hexagonal Ti6AgTe2 (space group P-62m) was studied in SG4 (remark: doubtful: the average over energy may be far from the value at the Fermi level itself, and can even change the other way), where its near-Fermi-level density of states (DOS, window half-width ≈ 0.2 eV) equals 0.833 states/eV per atom.
cubic LiAgZnIn (space group F-43m) (with the lattice vectors of PdAgZnIn) was studied in rMGGAC, where its near-Fermi-level density of states (DOS, window half-width ≈ 0.2 eV) equals 0.228 states/eV per atom and its mean Fermi speed equals 12.99 10⁵ m/s.
Within HSE06, orthorhombic WAg2Cu (space group Pmmm) is found to have a near-Fermi-level density of states (DOS, window half-width ≈ 0.2 eV) of 0.384 states/eV per atom and a mean Fermi speed of 5.664 10⁵ m/s.
tetragonal Hf3TaN4 (space group P4/mmm) was studied in r²SCAN, where its near-Fermi-level density of states (DOS, window half-width ≈ 0.2 eV) equals 0.291 states/eV per atom.
orthorhombic ScPd2 (space group Fddd) was studied in BEEF-vdW, where its near-Fermi-level density of states (DOS, window half-width ≈ 0.2 eV) equals 0.496 states/eV per atom.
Within PBEsol, trigonal Y2ZnGa3 (space group P3m1) is found to have a near-Fermi-level density of states (DOS, window half-width ≈ 0.2 eV) of 0.488 states/eV per atom, an arithmetic mean of the Voigt and Reuss shear moduli of 54.66 GPa, a polycrystalline Young's modulus (Hill) of 134.0 GPa, a c11 of 170.2 GPa, a c12 of 39.03 GPa and a c13 of 61.07 GPa.
Within PBEsol, orthorhombic MoAl2 (space group Cmmm) (with the lattice vectors of TaAl2) is found to have a near-Fermi-level density of states (DOS, window half-width ≈ 0.2 eV) of 0.796 states/eV per atom.
Within LDA (VWN), orthorhombic TaNb2Mo3 (space group Cmmm) is found to have a near-Fermi-level density of states (DOS, window half-width ≈ 0.2 eV) of 0.666 states/eV per atom.
Within LDA+SOC, hexagonal NbPdSi (space group P6_3/mmc) is found to have a near-Fermi-level density of states (DOS, window half-width ≈ 0.2 eV) of 0.559 states/eV per atom.
tetragonal MnCo3Ga4 (space group P4/mmm) was studied in rVV10, where its near-Fermi-level density of states (DOS, window half-width ≈ 0.2 eV) equals 0.445 states/eV per atom, its near-E_F spin polarization equals -0.14 % and its largest on-site spin moment equals 2.413 Bohr magnetons.
Within PBEsol+SOC, tetragonal Fe2Co3Pt (space group P4mm) is found to have a near-Fermi-level density of states (DOS, window half-width ≈ 0.2 eV) of 1.099 states/eV per atom, a largest on-site spin moment of 2.788 Bohr magnetons and a largest single-atom μ_orb (magnitude) of 0.078 Bohr magnetons.
Within r²SCAN, rhombohedral LaAuGa2 (space group R-3m) is found to have a near-Fermi-level density of states (DOS, window half-width ≈ 0.2 eV) of 0.427 states/eV per atom, a mean Fermi speed of 6.146 10⁵ m/s, a Drude ħω_p (rms average over x, y and z) of 4.558 eV, a bare in-plane plasma frequency ω_p,ab of 4.894 eV, a Drude plasma frequency for light polarized along c of 3.800 eV and an orientation-averaged ρλ product of 15.74 10⁻¹⁶ Ω m².
tetragonal Ca2LaSc (space group P4mm) was studied in r²SCAN, where its near-Fermi-level density of states (DOS, window half-width ≈ 0.2 eV) equals 1.080 states/eV per atom, its Drude ħω_p (rms average over x, y and z) equals 1.742 eV, its bare in-plane plasma frequency ω_p,ab equals 1.773 eV, its Drude plasma frequency for light polarized along c equals 1.677 eV, its orientation-averaged ρλ product equals 42.64 10⁻¹⁶ Ω m² and its ρλ figure of merit for basal-plane transport equals 41.10 10⁻¹⁶ Ω m².
Within WC, Nb5Ru (space group P4/mmm) is found to have a near-Fermi-level density of states (DOS, window half-width ≈ 0.2 eV) of 0.810 states/eV per atom.
BaPdZn2Ge (space group Imm2) (at 2 GPa) was studied in r2SCAN+SOC, where its near-Fermi-level density of states (DOS, window half-width ≈ 0.2 eV) equals 0.339 states/eV per atom.
rhombohedral BaPd2Sn (space group R-3m) was studied in SCAN+rVV10, where its near-Fermi-level density of states (DOS, window half-width ≈ 0.2 eV) equals 0.544 states/eV per atom and its mean Fermi speed equals 6.473 10⁵ m/s.
Within WC, tetragonal Zr3RhNi2 (space group P4/mmm) is found to have a near-Fermi-level density of states (DOS, window half-width ≈ 0.2 eV) of 1.100 states/eV per atom.
tetragonal SrMgPdSi2 (space group I-4m2) was studied in LDA, where its near-Fermi-level density of states (DOS, window half-width ≈ 0.2 eV) equals 0.313 states/eV per atom.
tetragonal CaIrSn (space group P4/nmm) (ε_biax = +3% in the (001) plane) was studied in HSE06, where its near-Fermi-level density of states (DOS, window half-width ≈ 0.2 eV) equals 0.386 states/eV per atom, its E_strain equals 22.55 meV per atom and its ⟨σ_∥⟩ (tension positive) equals 4.954 GPa.
Within M06-SX, PdIn (space group Pm-3m) is found to have a near-Fermi-level density of states (DOS, window half-width ≈ 0.2 eV) of 0.230 states/eV per atom and a mean Fermi speed of 15.68 10⁵ m/s.
Lu2AsBi (space group R-3m) (+1.2% biaxial strain in the (0001) plane) was studied in OFR2, where its near-Fermi-level density of states (DOS, window half-width ≈ 0.2 eV) equals 0.147 states/eV per atom, its E_strain equals 3.615 meV per atom and its ⟨σ_∥⟩ (tension positive) equals 1.490 GPa.
Within HSE06, trigonal Ga2AlPSb2 (space group P3m1) (under uniaxial strain of +1.5% in the [1-100] direction) is found to have a near-Fermi-level density of states (DOS, window half-width ≈ 0.2 eV) of 0.015 states/eV per atom.
Within PBEsol, TiNb2Ga (space group P4/mmm) is found to have a near-Fermi-level density of states (DOS, window half-width ≈ 0.2 eV) of 0.963 states/eV per atom, a Drude ħω_p (rms average over x, y and z) of 4.790 eV, a bare in-plane plasma frequency ω_p,ab of 5.266 eV, a Drude plasma frequency for light polarized along c of 3.656 eV, an orientation-averaged ρλ product of 8.775 10⁻¹⁶ Ω m² and a ρλ figure of merit for basal-plane transport of 7.497 10⁻¹⁶ Ω m².
Within WC, cubic TiCr2 (space group Fd-3m) (sheared by +3.38% between the [001] and [110] axes) is found to have a near-Fermi-level density of states (DOS, window half-width ≈ 0.2 eV) of 0.555 states/eV per atom.
Within BLYP, TiRh2 (space group Cmmm) (+0.5% biaxial strain in the (001) plane) is found to have a near-Fermi-level density of states (DOS, window half-width ≈ 0.2 eV) of 0.756 states/eV per atom, an E_strain of 0.623 meV per atom and a ⟨σ_∥⟩ (tension positive) of 1.201 GPa.
orthorhombic Hf2CoN (space group Cmcm) (under uniaxial strain of -1.6% in the [010] direction) was studied in HSE06, where its near-Fermi-level density of states (DOS, window half-width ≈ 0.2 eV) equals 0.348 states/eV per atom, its E_strain equals 2.860 meV per atom and its longitudinal stress in uniaxial tension (+) or compression (−) equals -4.325 GPa.
tetragonal GeHf2SiSb2 (space group P-4m2) (with the lattice vectors of GeNb2SiSb2) was studied in r²SCAN, where its near-Fermi-level density of states (DOS, window half-width ≈ 0.2 eV) equals 0.288 states/eV per atom, its Drude ħω_p (rms average over x, y and z) equals 4.739 eV, its bare in-plane plasma frequency ω_p,ab equals 5.452 eV, its Drude plasma frequency for light polarized along c equals 2.816 eV, its orientation-averaged ρλ product equals 17.12 10⁻¹⁶ Ω m² and its ρλ figure of merit for basal-plane transport equals 12.95 10⁻¹⁶ Ω m².
Within LDA, tetragonal Mg2Sc2Si2O (space group I4/mmm) is found to have a near-Fermi-level density of states (DOS, window half-width ≈ 0.2 eV) of 0.199 states/eV per atom.
AlB2-type TaB2 (space group P6/mmm) (ε_biax = +1.2% in the (10-10) plane) was studied in BEEF-vdW, where its near-Fermi-level density of states (DOS, window half-width ≈ 0.2 eV) equals 0.371 states/eV per atom, its mean Fermi speed equals 8.129 10⁵ m/s, its E_strain equals 5.013 meV per atom and its ⟨σ_∥⟩ (tension positive) equals 7.397 GPa.
Within HSE06, hexagonal Ag5Zn (space group P-6m2) is found to have a near-Fermi-level density of states (DOS, window half-width ≈ 0.2 eV) of 0.235 states/eV per atom.
Within HSE06, tetragonal NbZn6Sn (space group P4/mmm) is found to have a near-Fermi-level density of states (DOS, window half-width ≈ 0.2 eV) of 0.321 states/eV per atom.
Ti3Al5 (space group Pmmm) was studied in PBEsol, where its near-Fermi-level density of states (DOS, window half-width ≈ 0.2 eV) equals 0.596 states/eV per atom.